Relaxed structures from a DFT study of MeOH adsorbed on β-Si3N4(0001) with 6.0 Cl and 6.0 NH per nm²

They can include metastable forms and reference structures, such as a clean host or a free molecule. Learned potentials proposed many of the starting structures, and made any amorphous part.

A slab (CCl9H31N60OSi45), relaxed in r2SCAN+rVV10 with the first 60 atoms held:
147
Lattice="13.1581 0 0 -6.5791 11.3953 0 0 0 26" pbc="T T F"
H 10.907 0.976 5
H 6.859 1.361 5
H 1.971 1.461 5
H 4.328 4.775 5
H 0.28 5.159 5
H 8.55 5.26 5
H -2.251 8.573 5
H 6.859 8.957 5
H 1.971 9.058 5
H 4.546 1.866 5.36
H -0.657 2.727 5.36
H 9.268 3.005 5.359
H -2.033 5.664 5.36
H 5.922 6.525 5.36
H 2.689 6.803 5.359
H 4.546 9.463 5.36
H -0.657 10.323 5.36
H -3.89 10.602 5.359
N 8.772 0 6.197
Si 10.487 0.212 6.197
Si 7.731 1.379 6.197
Si 1.52 2.207 6.197
N -0.203 2.392 6.197
N 4.609 2.426 6.197
N 8.752 2.779 6.197
N 2.193 3.798 6.197
Si 3.908 4.011 6.197
Si 1.152 5.177 6.197
Si 8.099 6.006 6.197
N -1.97 6.225 6.197
N 6.376 6.191 6.197
N 2.173 6.577 6.197
N -4.386 7.597 6.197
Si -2.672 7.809 6.197
Si 7.731 8.975 6.197
Si 1.52 9.804 6.197
N -0.203 9.989 6.197
N 4.609 10.023 6.197
N -4.406 10.375 6.197
N 4.386 0 7.649
N 10.985 1.02 7.649
N 1.97 1.372 7.649
N 6.782 1.406 7.649
Si 5.059 1.591 7.649
Si -1.152 2.42 7.649
Si 9.251 3.586 7.649
N -2.193 3.799 7.649
N 4.406 4.818 7.649
N 0.203 5.205 7.649
N 8.549 5.171 7.649
Si -1.52 5.389 7.649
Si 5.427 6.218 7.649
Si 2.672 7.384 7.649
N 4.386 7.597 7.649
N -2.173 8.617 7.649
N 1.97 8.969 7.649
N 6.782 9.003 7.649
Si 5.059 9.188 7.649
Si -1.152 10.017 7.649
Si -3.908 11.183 7.649
N 8.772 0 9.104
Si 10.488 0.205 9.098
Si 7.735 1.384 9.099
Si 1.513 2.209 9.099
N -0.214 2.39 9.097
N 4.618 2.418 9.101
N 8.754 2.79 9.097
N 2.193 3.798 9.105
Si 3.91 4.003 9.098
Si 1.157 5.182 9.098
Si 8.092 6.008 9.098
N -1.961 6.218 9.097
N 6.364 6.186 9.098
N 2.176 6.587 9.097
N -4.386 7.597 9.105
Si -2.669 7.803 9.099
Si 7.736 8.981 9.098
Si 1.512 9.806 9.098
N -0.215 9.985 9.098
N 4.618 10.015 9.098
N -4.403 10.387 9.098
N 10.97 1.026 10.549
N 0.206 5.187 10.55
N 1.983 8.98 10.55
N 4.387 0.001 10.649
N 1.982 1.383 10.551
N 6.787 1.39 10.552
Si 5.071 1.588 10.564
Si -1.162 2.415 10.554
Si 9.248 3.596 10.556
N -2.195 3.8 10.643
N 4.388 4.824 10.55
N 8.56 5.181 10.551
Si -1.51 5.386 10.557
Si 5.419 6.212 10.557
Si 2.67 7.395 10.557
N 4.386 7.597 10.648
N -2.189 8.622 10.551
N 6.787 8.986 10.551
Si 5.071 9.184 10.557
Si -1.159 10.01 10.559
Si -3.908 11.194 10.559
N -0.145 2.399 11.918
N 4.58 2.481 11.932
N 8.726 2.724 11.92
N 6.437 6.19 11.923
N -2.001 6.277 11.922
N 2.141 6.522 11.921
N -0.14 9.988 11.923
N 4.583 10.078 11.922
N -4.435 10.322 11.923
Si 10.467 0.22 11.991
Si 7.739 1.354 11.994
Si 1.532 2.22 11.994
Si 3.883 4.016 11.988
Si 1.155 5.154 11.992
Si 8.116 6.021 11.992
Si -2.692 7.817 11.995
Si 7.737 8.953 11.993
Si 1.539 9.819 11.992
N 2.192 3.797 12.063
N -4.386 7.596 12.061
N 2.198 11.393 12.055
H 4.597 1.965 12.805
H -0.605 2.651 12.784
H 9.183 2.987 12.784
H -2.003 5.749 12.785
H 5.986 6.485 12.78
H 2.589 6.795 12.786
H 4.582 9.551 12.786
H -0.594 10.266 12.784
H -3.97 10.579 12.785
Cl 10.968 1.099 13.796
Cl 2.023 1.343 13.795
Cl 6.727 1.345 13.786
Cl 4.379 4.918 13.793
Cl 8.622 5.145 13.798
Cl 0.147 5.151 13.799
Cl -2.191 8.696 13.796
Cl 2.053 8.945 13.795
Cl 6.723 8.944 13.797
H 3.781 2.821 15.457
O 4.366 2.142 15.805
H 5.976 3.471 15.959
C 5.378 2.784 16.568
H 6.033 1.999 16.945
H 4.962 3.329 17.421

A slab (CCl9H31N60OSi45), relaxed in r2SCAN+rVV10 with the first 60 atoms held:
147
Lattice="13.1581 0 0 -6.5791 11.3953 0 0 0 26" pbc="T T F"
H 10.907 0.976 5
H 6.859 1.361 5
H 1.971 1.461 5
H 4.328 4.775 5
H 0.28 5.159 5
H 8.55 5.26 5
H -2.251 8.573 5
H 6.859 8.957 5
H 1.971 9.058 5
H 4.546 1.866 5.36
H -0.657 2.727 5.36
H 9.268 3.005 5.359
H -2.033 5.664 5.36
H 5.922 6.525 5.36
H 2.689 6.803 5.359
H 4.546 9.463 5.36
H -0.657 10.323 5.36
H -3.89 10.602 5.359
N 8.772 0 6.197
Si 10.487 0.212 6.197
Si 7.731 1.379 6.197
Si 1.52 2.207 6.197
N -0.203 2.392 6.197
N 4.609 2.426 6.197
N 8.752 2.779 6.197
N 2.193 3.798 6.197
Si 3.908 4.011 6.197
Si 1.152 5.177 6.197
Si 8.099 6.006 6.197
N -1.97 6.225 6.197
N 6.376 6.191 6.197
N 2.173 6.577 6.197
N -4.386 7.597 6.197
Si -2.672 7.809 6.197
Si 7.731 8.975 6.197
Si 1.52 9.804 6.197
N -0.203 9.989 6.197
N 4.609 10.023 6.197
N -4.406 10.375 6.197
N 4.386 0 7.649
N 10.985 1.02 7.649
N 1.97 1.372 7.649
N 6.782 1.406 7.649
Si 5.059 1.591 7.649
Si -1.152 2.42 7.649
Si 9.251 3.586 7.649
N -2.193 3.799 7.649
N 4.406 4.818 7.649
N 0.203 5.205 7.649
N 8.549 5.171 7.649
Si -1.52 5.389 7.649
Si 5.427 6.218 7.649
Si 2.672 7.384 7.649
N 4.386 7.597 7.649
N -2.173 8.617 7.649
N 1.97 8.969 7.649
N 6.782 9.003 7.649
Si 5.059 9.188 7.649
Si -1.152 10.017 7.649
Si -3.908 11.183 7.649
N 8.771 0 9.106
Si 10.488 0.206 9.098
Si 7.735 1.384 9.098
Si 1.513 2.208 9.099
N -0.214 2.388 9.097
N 4.617 2.418 9.098
N 8.756 2.789 9.096
N 2.193 3.798 9.105
Si 3.909 4.003 9.098
Si 1.157 5.182 9.098
Si 8.092 6.008 9.098
N -1.961 6.218 9.097
N 6.364 6.187 9.098
N 2.175 6.589 9.097
N -4.386 7.597 9.104
Si -2.669 7.803 9.099
Si 7.736 8.981 9.098
Si 1.511 9.806 9.098
N -0.216 9.985 9.101
N 4.616 10.015 9.098
N -4.404 10.387 9.098
N 8.562 5.181 10.549
N 10.967 1.027 10.55
N 1.982 1.383 10.551
N 6.786 1.391 10.551
Si 5.069 1.587 10.558
Si -1.16 2.413 10.557
Si 9.252 3.597 10.554
N -2.191 3.799 10.643
N 4.388 4.824 10.55
N 0.207 5.19 10.55
Si -1.51 5.386 10.556
Si 5.418 6.211 10.557
Si 2.669 7.395 10.557
N 4.385 7.597 10.649
N -2.189 8.62 10.552
N 1.98 8.98 10.551
N 6.785 8.986 10.55
Si 5.069 9.185 10.557
Si -1.16 10.008 10.564
Si -3.909 11.192 10.559
N -2.192 11.394 10.65
N -0.142 2.392 11.922
N 4.574 2.478 11.921
N 8.731 2.725 11.918
N 6.436 6.187 11.922
N -2.003 6.275 11.921
N 2.142 6.522 11.921
N -0.143 9.987 11.935
N 4.577 10.079 11.921
N -4.438 10.32 11.923
Si 10.463 0.223 11.992
Si 7.734 1.364 11.995
Si 1.537 2.22 11.995
Si 3.884 4.017 11.992
Si 1.155 5.153 11.992
Si 8.115 6.019 11.991
Si -2.695 7.814 11.995
Si 7.735 8.951 11.992
Si 1.535 9.825 11.989
N 8.769 0.003 12.065
N 2.191 3.798 12.061
N 8.769 7.594 12.055
H 4.572 1.949 12.784
H -0.6 2.656 12.786
H 9.178 2.997 12.784
H -2.006 5.746 12.784
H 5.98 6.451 12.786
H 2.623 6.765 12.778
H 4.596 9.557 12.787
H -0.591 10.279 12.797
H -3.973 10.576 12.785
Cl 10.966 1.096 13.8
Cl 2.047 1.347 13.796
Cl 6.724 1.378 13.788
Cl 4.384 4.899 13.796
Cl 8.625 5.146 13.795
Cl 0.144 5.152 13.797
Cl -2.206 8.692 13.793
Cl 2.081 8.934 13.788
Cl 6.72 8.943 13.795
H 0.063 9.374 15.414
O -0.357 10.152 15.794
H 1.502 11.087 16.026
C 0.609 10.816 16.599
H 6.721 0.335 16.963
H 0.906 10.21 17.462

A slab (CCl9H31N60OSi45), relaxed in r2SCAN+rVV10 with the first 60 atoms held:
147
Lattice="13.1581 0 0 -6.5791 11.3953 0 0 0 26" pbc="T T F"
H 10.907 0.976 5
H 6.859 1.361 5
H 1.971 1.461 5
H 4.328 4.775 5
H 0.28 5.159 5
H 8.55 5.26 5
H -2.251 8.573 5
H 6.859 8.957 5
H 1.971 9.058 5
H 4.546 1.866 5.36
H -0.657 2.727 5.36
H 9.268 3.005 5.359
H -2.033 5.664 5.36
H 5.922 6.525 5.36
H 2.689 6.803 5.359
H 4.546 9.463 5.36
H -0.657 10.323 5.36
H -3.89 10.602 5.359
N 8.772 0 6.197
Si 10.487 0.212 6.197
Si 7.731 1.379 6.197
Si 1.52 2.207 6.197
N -0.203 2.392 6.197
N 4.609 2.426 6.197
N 8.752 2.779 6.197
N 2.193 3.798 6.197
Si 3.908 4.011 6.197
Si 1.152 5.177 6.197
Si 8.099 6.006 6.197
N -1.97 6.225 6.197
N 6.376 6.191 6.197
N 2.173 6.577 6.197
N -4.386 7.597 6.197
Si -2.672 7.809 6.197
Si 7.731 8.975 6.197
Si 1.52 9.804 6.197
N -0.203 9.989 6.197
N 4.609 10.023 6.197
N -4.406 10.375 6.197
N 4.386 0 7.649
N 10.985 1.02 7.649
N 1.97 1.372 7.649
N 6.782 1.406 7.649
Si 5.059 1.591 7.649
Si -1.152 2.42 7.649
Si 9.251 3.586 7.649
N -2.193 3.799 7.649
N 4.406 4.818 7.649
N 0.203 5.205 7.649
N 8.549 5.171 7.649
Si -1.52 5.389 7.649
Si 5.427 6.218 7.649
Si 2.672 7.384 7.649
N 4.386 7.597 7.649
N -2.173 8.617 7.649
N 1.97 8.969 7.649
N 6.782 9.003 7.649
Si 5.059 9.188 7.649
Si -1.152 10.017 7.649
Si -3.908 11.183 7.649
N 8.771 0 9.105
Si 10.488 0.205 9.098
Si 7.735 1.384 9.099
Si 1.513 2.209 9.098
N -0.214 2.389 9.096
N 4.618 2.418 9.099
N 8.755 2.789 9.096
N 2.193 3.798 9.105
Si 3.91 4.002 9.099
Si 1.158 5.183 9.098
Si 8.091 6.009 9.098
N -1.961 6.218 9.096
N 6.364 6.187 9.098
N 2.177 6.589 9.098
N -4.386 7.598 9.105
Si -2.669 7.803 9.098
Si 7.736 8.982 9.099
Si 1.511 9.806 9.099
N -0.215 9.985 9.098
N 4.617 10.014 9.098
N -4.404 10.388 9.099
N 10.969 1.024 10.549
N 0.208 5.19 10.55
N 8.56 5.183 10.549
N 4.386 0 10.644
N 1.978 1.383 10.553
N 6.787 1.394 10.553
Si 5.07 1.586 10.561
Si -1.163 2.414 10.552
Si 9.25 3.599 10.552
N -2.193 3.799 10.636
N 4.391 4.819 10.554
Si -1.509 5.384 10.553
Si 5.418 6.209 10.559
Si 2.669 7.397 10.559
N 4.386 7.597 10.649
N -2.187 8.619 10.552
N 1.978 8.98 10.554
N 6.788 8.991 10.554
Si 5.071 9.184 10.559
Si -1.162 10.009 10.558
Si -3.909 11.194 10.56
N -0.149 2.402 11.917
N 4.571 2.47 11.929
N 8.734 2.726 11.917
N 6.437 6.19 11.923
N -2.005 6.269 11.918
N 2.143 6.525 11.924
N -0.147 9.997 11.926
N 4.578 10.076 11.923
N -4.427 10.322 11.929
Si 10.465 0.22 11.991
Si 7.74 1.364 11.994
Si 1.528 2.225 11.991
Si 3.885 4.012 11.995
Si 1.156 5.156 11.992
Si 8.116 6.021 11.991
Si -2.69 7.81 11.993
Si 7.741 8.955 11.994
Si 1.531 9.824 11.993
N 8.773 0.002 12.059
N 2.191 3.799 12.062
N -4.385 7.596 12.059
H 4.565 1.937 12.791
H -0.607 2.662 12.78
H 9.184 2.996 12.781
H -2.001 5.742 12.781
H 5.981 6.457 12.786
H 2.607 6.782 12.785
H 4.577 9.549 12.787
H -0.604 10.29 12.782
H -3.943 10.566 12.785
Cl 10.97 1.097 13.797
Cl 2.003 1.349 13.797
Cl 6.739 1.377 13.791
Cl 4.387 4.895 13.799
Cl 8.624 5.146 13.797
Cl 0.144 5.154 13.798
Cl -2.184 8.672 13.794
Cl 2.039 8.949 13.801
Cl 6.725 8.948 13.799
O 4.403 0.076 15.462
H -0.447 10.446 15.723
H 3.664 0.4 15.983
C -1.28 10.791 16.333
H -1.749 9.921 16.803
H 5.693 0.059 17.11

A slab (CCl9H31N60OSi45), relaxed in r2SCAN+rVV10 with the first 60 atoms held:
147
Lattice="13.1581 0 0 -6.5791 11.3953 0 0 0 26" pbc="T T F"
H 10.907 0.976 5
H 6.859 1.361 5
H 1.971 1.461 5
H 4.328 4.775 5
H 0.28 5.159 5
H 8.55 5.26 5
H -2.251 8.573 5
H 6.859 8.957 5
H 1.971 9.058 5
H 4.546 1.866 5.36
H -0.657 2.727 5.36
H 9.268 3.005 5.359
H -2.033 5.664 5.36
H 5.922 6.525 5.36
H 2.689 6.803 5.359
H 4.546 9.463 5.36
H -0.657 10.323 5.36
H -3.89 10.602 5.359
N 8.772 0 6.197
Si 10.487 0.212 6.197
Si 7.731 1.379 6.197
Si 1.52 2.207 6.197
N -0.203 2.392 6.197
N 4.609 2.426 6.197
N 8.752 2.779 6.197
N 2.193 3.798 6.197
Si 3.908 4.011 6.197
Si 1.152 5.177 6.197
Si 8.099 6.006 6.197
N -1.97 6.225 6.197
N 6.376 6.191 6.197
N 2.173 6.577 6.197
N -4.386 7.597 6.197
Si -2.672 7.809 6.197
Si 7.731 8.975 6.197
Si 1.52 9.804 6.197
N -0.203 9.989 6.197
N 4.609 10.023 6.197
N -4.406 10.375 6.197
N 4.386 0 7.649
N 10.985 1.02 7.649
N 1.97 1.372 7.649
N 6.782 1.406 7.649
Si 5.059 1.591 7.649
Si -1.152 2.42 7.649
Si 9.251 3.586 7.649
N -2.193 3.799 7.649
N 4.406 4.818 7.649
N 0.203 5.205 7.649
N 8.549 5.171 7.649
Si -1.52 5.389 7.649
Si 5.427 6.218 7.649
Si 2.672 7.384 7.649
N 4.386 7.597 7.649
N -2.173 8.617 7.649
N 1.97 8.969 7.649
N 6.782 9.003 7.649
Si 5.059 9.188 7.649
Si -1.152 10.017 7.649
Si -3.908 11.183 7.649
N 8.771 0 9.105
Si 10.488 0.205 9.098
Si 7.735 1.384 9.099
Si 1.513 2.209 9.098
N -0.214 2.388 9.096
N 4.618 2.418 9.099
N 8.755 2.789 9.096
N 2.193 3.798 9.105
Si 3.91 4.003 9.099
Si 1.158 5.182 9.098
Si 8.091 6.009 9.098
N -1.961 6.218 9.096
N 6.364 6.187 9.098
N 2.177 6.589 9.098
N -4.386 7.598 9.105
Si -2.669 7.803 9.098
Si 7.736 8.982 9.099
Si 1.511 9.806 9.099
N -0.215 9.985 9.098
N 4.617 10.014 9.098
N -4.404 10.388 9.099
N 10.969 1.024 10.549
N 0.208 5.19 10.55
N 8.56 5.182 10.549
N 4.386 0 10.644
N 1.978 1.383 10.553
N 6.787 1.394 10.553
Si 5.07 1.587 10.561
Si -1.163 2.413 10.552
Si 9.25 3.599 10.552
N -2.193 3.799 10.636
N 4.391 4.82 10.554
Si -1.509 5.384 10.553
Si 5.418 6.21 10.559
Si 2.669 7.397 10.559
N 4.386 7.597 10.649
N -2.187 8.619 10.552
N 1.978 8.981 10.554
N 6.788 8.991 10.554
Si 5.071 9.184 10.559
Si -1.162 10.009 10.558
Si -3.909 11.194 10.56
N -0.148 2.402 11.917
N 4.571 2.471 11.929
N 8.734 2.726 11.917
N 6.437 6.19 11.923
N -2.005 6.269 11.917
N 2.142 6.525 11.924
N -0.147 9.997 11.926
N 4.578 10.076 11.923
N -4.427 10.322 11.928
Si 10.464 0.22 11.991
Si 7.74 1.363 11.995
Si 1.528 2.225 11.991
Si 3.885 4.012 11.995
Si 1.156 5.155 11.992
Si 8.116 6.021 11.991
Si -2.69 7.809 11.993
Si 7.741 8.955 11.994
Si 1.531 9.824 11.993
N 8.773 0.001 12.06
N 2.191 3.799 12.062
N -4.385 7.596 12.06
H 4.567 1.938 12.792
H -0.607 2.662 12.781
H 9.184 2.996 12.782
H -2.001 5.742 12.781
H 5.981 6.456 12.786
H 2.607 6.782 12.785
H 4.576 9.548 12.787
H -0.604 10.29 12.782
H -3.942 10.566 12.784
Cl 10.97 1.097 13.797
Cl 2.007 1.351 13.798
Cl 6.738 1.376 13.792
Cl 4.387 4.896 13.798
Cl 8.624 5.146 13.797
Cl 0.143 5.153 13.797
Cl -2.182 8.671 13.794
Cl 2.039 8.949 13.801
Cl 6.726 8.948 13.799
O 4.417 0.075 15.481
H -0.403 10.504 15.766
H 3.627 0.308 15.976
C -1.289 10.755 16.348
H -1.741 9.825 16.707
H -0.979 11.361 17.205
